With r2SCAN+rVV10 on r2SCAN geometries, we obtain for the recoil ejection of HfCl from the surface of hydroxylated monoclinic HfO2(-111), with 2.3 terminal OH and 2.3 bridging OH per nm², then modified (added HCl: 0.8 per nm²) (kick along the outward normal to the group HfCl as a whole, which has 6 Hf-O bonds to the surface and whose Hf lies 2.41 Å below the highest atom, 1.31 nm² cell at 0 K) (remark: not checked against measurements) a neutral HfCl removal energy at frozen geometry of 21.89 eV.